silver thorium fluoride (Ag2ThF6) (P-62m, No. 189); DFT (r2SCAN); calculated minimum direct band gap: 3.01 eV
Ra2P2S6 (R-3m, No. 166); r2SCAN+rVV10; calculated minimum direct band gap: 2.68 eV
lutetium silver cadmium telluride (LuAgCd3Te5) (P3m1, No. 156); hybrid DFT (HSE06); calculated minimum direct band gap: 1.66 eV
Hg2OCl (C2/m); hybrid DFT (HSE06); calculated minimum direct band gap: 2.86 eV